DFT-PBEsol gives PbSn (R-3m) a length of lattice vector a of 3.408 Å and a c lattice constant of 16.74 Å. DFT-PBEsol gives Ga2AlBi3 (P3m1) a length of lattice vector a of 4.488 Å and a c lattice constant of 10.96 Å. DFT-PBE gives the Co-Ni-Al compound CoNiAl2 (Pmm2, No. 25) a length of lattice vector a of 2.693 Å, a b-axis lattice constant of 3.655 Å, a c lattice constant of 5.047 Å, a ρ of 5.735 g cm⁻³, a mean nearest-neighbour distance of 2.453 Å and a min. internuclear distance of 2.445 Å. DFT-PBEsol predicts that the Zr_Sc defect in scandium aluminum oxide (ScAl3O6) (R3, No. 146) (1 in 4) has a length of lattice vector a of 4.941 Å, a c lattice constant of 13.23 Å, an average distance from the impurity site to the 6 nearest atoms of 2.150 Å and a relative variation of the volume per atom of 0.862 %. DFT-PBEsol predicts that O substituting for N (site 1 of 2) in Sc2InN3 (Immm) (1 in 15) has a length of lattice vector a of 3.213 Å, a b-axis lattice constant of 4.530 Å, a c lattice constant of 9.614 Å, an average distance from the impurity site to the 6 nearest atoms of 2.322 Å and a relative variation of the volume per atom of -0.034 %. DFT-PBEsol gives the O_Cl defect (next to 1 Ag and 3 Li) in lithium silver chloride (LiAgCl2) (R3m, No. 160) (1 in 14) a length of lattice vector a of 3.902 Å, a c lattice constant of 19.66 Å, an average distance from the impurity site to the 4 nearest atoms of 1.901 Å and a relative variation of the volume per atom of -4.821 %. PBE+D3(BJ) predicts that the Sb_Se defect (site 3 of 3) in InGa3Se3S (P3m1, No. 156) (1 in 12) has a length of lattice vector a of 3.832 Å, a c lattice constant of 15.62 Å, an average distance from the impurity site to the 3 nearest atoms of 2.582 Å and a relative variation of the volume per atom of 0.371 %. DFT-r2SCAN gives a two-dimensional (2D) nanosheet of WMoS3Te a length of lattice vector a of 3.279 Å, a b-axis lattice constant of 5.635 Å and a vertical height h between the lowest and highest atoms of 3.479 Å.